When the (001) surface of Mo2B2O9 [C2] is calculated with DFT-r2SCAN, the ionization energy is 8.53 eV.
We ran DFT-r2SCAN on the (011) surface plane of orthorhombic Ga$_2$S$_4$Zn [Imma] and found that its ionization energy is 6.20 eV.